DFT results

When the (101) facet of O6Ti2V (No. 136) (O-terminated, with V beneath, from the bulk band edges) is calculated with r2SCAN+U, the ionization energy is 6.38 eV. We ran r2SCAN with HSE06 band edges on a Be atom occupying a B lattice site in B2Ba4N4O (No. 64) (in the growth that favours it most) (remark: further charges may be stable) and found that its formation energy with Fermi level at valence band top (charge 0) is 2.02 eV and its formation energy with Fermi level at valence band top (charge -1) is 3.08 eV. When a Li atom occupying a Sr lattice site in Ca5O6Sr (No. 12) (in the growth that favours it most) is calculated with r2SCAN with HSE06 band edges, the formation energy with Fermi level at valence band top (charge +2) is 1.38 eV, the formation energy with Fermi level at valence band top (charge 0) is 1.49 eV and the formation energy with Fermi level at valence band top (charge -1) is 2.40 eV. When the (010) facet of NaO11P3U (No. 14) (NaO-terminated, with 2 O beneath) is calculated with r2SCAN, the outer atoms move out from slab middle (O) is -0.08 Å and the outer atoms move out from slab middle (Na) is -0.42 Å.